Calculated properties

Calculations on NaIO3 (sodium iodate) (R3c, no. 161) with r2SCAN yield a G of 21 GPa and a Young's modulus of elasticity of 52 GPa.

With r2SCAN, we obtain for RaAu2S2 (I41/amd, no. 141) a G of 8 GPa and a Young's modulus of elasticity of 23 GPa.

With r2SCAN, we obtain for Ta2Mn3Fe (P63/mmc, no. 194) a G of 113 GPa and a Young's modulus of elasticity of 277 GPa.

Calculations on MnFeSe2 (I-42d, no. 122) with r2SCAN yield a G of 16 GPa and a Young's modulus of elasticity of 44 GPa.

With r2SCAN, we obtain for Au3HSe2O8 (C2/m, no. 12) a G of 11 GPa and a Young's modulus of elasticity of 28 GPa.

With r2SCAN, we obtain for SiI3 (hexaiododisilane) (R-3, no. 148) a G of 3 GPa and a Young's modulus of elasticity of 7 GPa.

Calculations on fergusonite lanthanum niobate with PBEsol yield a G of 53 GPa and a Young's modulus of elasticity of 140 GPa.

With r2SCAN, we obtain for Zr7B8N3 (P-3m1, no. 164) a G of 209.1 GPa and a Young's modulus of elasticity of 490 GPa.

With r2SCAN, we obtain for U2ZnGa3 (P63/mmc, no. 194) a G of 57 GPa and a Young's modulus of elasticity of 141 GPa.

With r2SCAN, we obtain for Nb2VN3 (P63/mmc, no. 194) a G of 201 GPa and a Young's modulus of elasticity of 495 GPa.

In the lab, V2O3 (α-Al2O3 type (trigonal), R-3c) shows a shear modulus of 81.2 GPa (single crystal, 298 K, Hill average, ultrasonic pulse). Calculations on V2O3 (vanadium(III) oxide) (P21/c, no. 14) with r2SCAN+U yield a G of 99 GPa and a Young's modulus of elasticity of 259 GPa.

With r2SCAN+U, we obtain for CuMn2O3 (Cm, no. 8) a G of 32 GPa and a Young's modulus of elasticity of 87 GPa.

Calculations on K2V3O8 (P4bm) with r2SCAN+U yield a G of 19 GPa and a Young's modulus of elasticity of 50 GPa.

With r2SCAN+rVV10, we obtain for In2Se3 (indium(III) selenide) (P-3m1, no. 164) a G of 18 GPa and a Young's modulus of elasticity of 47 GPa.

Calculations on K2NiF4-type Ba2ZrO4 with r2SCAN yield a G of 59 GPa and a Young's modulus of elasticity of 152 GPa.

With r2SCAN, we obtain for Ca4Y2Mn3Al9 (P-3m1, no. 164) a G of 52 GPa and a Young's modulus of elasticity of 123 GPa.

With r2SCAN, we obtain for DyFe4Si2 (Pnnm) a G of 77 GPa and a Young's modulus of elasticity of 194 GPa.

Calculations on Be4Mo2CN4 (R3m, no. 160) with r2SCAN yield a G of 192 GPa and a Young's modulus of elasticity of 466 GPa.

Calculations on V3CrRu4 (Im-3m) with r2SCAN yield a G of 111 GPa and a Young's modulus of elasticity of 290 GPa.

Experimentally, CaF2 (cubic, Fm-3m) has a Young's modulus of 108 GPa (polycrystal, 293 K). Experimentally, CaF2 (fluorite, Fm-3m) has a shear modulus of 42.64 GPa (single crystal, 293 K, Hill average from single-crystal constants, ultrasonic pulse). With r2SCAN, we obtain for CaF2 (calcium fluoride) (P-62m, no. 189) a G of 47 GPa and a Young's modulus of elasticity of 122 GPa.

Calculations on Hf3Si (I-4, no. 82) with r2SCAN yield a G of 72 GPa and a Young's modulus of elasticity of 182 GPa.

With r2SCAN, we obtain for Ti2NbAl (Cmcm) a G of 62 GPa and a Young's modulus of elasticity of 161 GPa.

With r2SCAN, we obtain for chalcopyrite magnesium silicon arsenide a G of 32 GPa and a Young's modulus of elasticity of 83 GPa.

Calculations on FeNiSi (F-43m, no. 216) with r2SCAN yield a G of 68 GPa and a Young's modulus of elasticity of 178 GPa.

Calculations on Y2MnAl3 (R-3m, no. 166) with r2SCAN yield a G of 61 GPa and a Young's modulus of elasticity of 145 GPa.

With PBEsol, we obtain for V3Ni2Si (Fd-3m, no. 227) a G of 47 GPa and a Young's modulus of elasticity of 132 GPa.

With r2SCAN, we obtain for Rb2BaTe2O8 (R-3m, no. 166) a G of 16 GPa and a Young's modulus of elasticity of 41 GPa.

With r2SCAN+rVV10, we obtain for ordered Hg0.25Cd0.75S (Pm-3m, no. 221) a G of 34 GPa and a Young's modulus of elasticity of 91 GPa.

With r2SCAN+D4, we obtain for As2TeSe2 (R-3m, no. 166) a G of 19 GPa and a Young's modulus of elasticity of 48 GPa.

With r2SCAN, we obtain for Mg2Si3(BF4)4F12 (P3, no. 143) a G of 6 GPa and a Young's modulus of elasticity of 15 GPa.

With r2SCAN, we obtain for ScTa3V2Fe12 (I-4m2, no. 119) a G of 104 GPa and a Young's modulus of elasticity of 259 GPa.

With r2SCAN, we obtain for YReFe2B2 (R-3m, no. 166) a G of 106 GPa and a Young's modulus of elasticity of 262 GPa.